First-principles data

Experimentally, In0.5Ga0.5P (alloy, F-43m) has a band gap of 1.9 eV (298 K, direct, random alloy (disordered Ga/In)). ordered In0.5Ga0.5P (P3m1, trigonal) was studied in revPBE, where its calculated VBM–CBM gap equals 0.83 eV.
A sheet of Hf4S5Se3 was studied in hybrid DFT (HSE06), where its calculated VBM–CBM gap equals 1.54 eV.
Within PBE0@PBE, Si2GeO6 (C222, orthorhombic) (uniaxial strain ε = +1% along [100]) is found to have a calculated VBM–CBM gap of 7.33 eV.
Within GW (G₀W₀@PBE), ZrCoBi (F-43m, cubic) (uniaxial strain ε = +0.75% along [110]) is found to have a calculated VBM–CBM gap of 1.18 eV.
Within LAK, ordered Zn2Sn0.5Si0.5O4 (I-4, tetragonal) (constrained to the Zn4GeSiO8 lattice) is found to have a calculated VBM–CBM gap of 2.74 eV.
A sheet of Pt3S3Te2Se (+2% biaxial strain in its plane) was studied in r2SCAN+rVV10, where its calculated VBM–CBM gap equals 1.27 eV.
Within DFT (PBE), Ba3TaRu2O9 (P4/mmm, tetragonal) (remark: not the ground state) is found to have a calculated VBM–CBM gap of 0.00 eV.
In the lab, unstrained BaSnO3 (perovskite, Pm-3m) shows a band gap of 3.1 eV. perovskite barium metastannate (under uniaxial strain of +1.5% in the [110] direction, other dimensions fixed) was studied in LAK, where its calculated VBM–CBM gap equals 1.76 eV.